Computed values

We ran GGA-PBE on Pb3I5Br in P-1 and found that its volumetric mass density is 3.62 g/cm3, its formation energy with respect to competing phases is 19 meV/atom and its cohesive energy is 2.56 eV/atom.
We ran r²SCAN on ZnAl2S4 in I-4 and found that its volumetric mass density is 2.82 g/cm3, its formation energy with respect to competing phases is -23 meV/atom and its cohesive energy is 4.12 eV/atom. As measured, ZnAl2S4 (wurtzite, P63mc) has a density of 2.65 g/cm³ (direct experimental density, not x-ray).
We ran HSE06+D3 on Ba2IrO4 in I4/mmm and found that its volumetric mass density is 8.53 g/cm3.
We ran r²SCAN on EuGdN2 in P4/nmm and found that its volumetric mass density is 8.93 g/cm3, its formation energy with respect to competing phases is 8 meV/atom, its cohesive energy is 5.37 eV/atom and its density of states at the Fermi energy is 0.89 per eV per atom.
We ran GGA-PBE on orthorhombic perovskite CsPbBr3 and found that its volumetric mass density is 4.76 g/cm3, its formation energy with respect to competing phases is -17 meV/atom and its cohesive energy is 2.89 eV/atom. Measurements on it find a density of 4.86 g/cm³ (orthorhombic).
When MnNi2Pt in P4/mmm is calculated with r²SCAN, the volumetric mass density is 12.15 g/cm3, the formation energy with respect to competing phases is 22 meV/atom, the cohesive energy is 4.91 eV/atom and the density of states at the Fermi energy is 0.47 per eV per atom.
We ran GGA-PBE on VS in P-6m2 and found that its volumetric mass density is 5.20 g/cm3, its formation energy with respect to competing phases is 77 meV/atom, its cohesive energy is 5.12 eV/atom and its density of states at the Fermi energy is 0.79 per eV per atom. In experiments on VS (phase not stated), the density is 4.89 g/cm³.
When Sm3BiN in Pm-3m is calculated with GGA-PBEsol, the volumetric mass density is 9.58 g/cm3 and the density of states at the Fermi energy is 0.68 per eV per atom.
When ZrTi2N in C222_1 is calculated with r²SCAN, the volumetric mass density is 5.46 g/cm3, the formation energy with respect to competing phases is 27 meV/atom, the cohesive energy is 6.03 eV/atom and the density of states at the Fermi energy is 0.53 per eV per atom.
When Li4BeP2 in Pmm2 is calculated with LAK, the volumetric mass density is 1.78 g/cm3.
When La2YAuO4 in P4/mmm is calculated with GGA-PBE, the volumetric mass density is 6.80 g/cm3, the formation energy with respect to competing phases is 132 meV/atom and the cohesive energy is 6.41 eV/atom.
We ran r²SCAN+rVV10 on NbBrF8 in C2 and found that its volumetric mass density is 3.36 g/cm3, its formation energy with respect to competing phases is 13 meV/atom and its cohesive energy is 3.92 eV/atom.
When Mn5Cl8 in P-3m1 is calculated with r²SCAN+U+rVV10, the volumetric mass density is 3.16 g/cm3 and the formation energy with respect to competing phases is 67 meV/atom.
We ran r²SCAN+U on AgMnCrO4 in Imma and found that its volumetric mass density is 5.85 g/cm3 and its formation energy with respect to competing phases is 71 meV/atom.
When Mg2FeH4 in Cmcm is calculated with r²SCAN, the volumetric mass density is 2.87 g/cm3, the formation energy with respect to competing phases is 58 meV/atom and the cohesive energy is 2.71 eV/atom.
We ran r²SCAN on Nb3Te in Pm-3n and found that its volumetric mass density is 9.22 g/cm3, its formation energy with respect to competing phases is 29 meV/atom, its cohesive energy is 5.62 eV/atom and its density of states at the Fermi energy is 0.51 per eV per atom.